First-principles data

Crystal  Symmetry  Case  Functional  N(E) within ~0.4 eV of EF [states/eV per atom]
TiCoRhSi  Cmmm  at 2.5 GPa  r2SCAN meta-GGA  0.596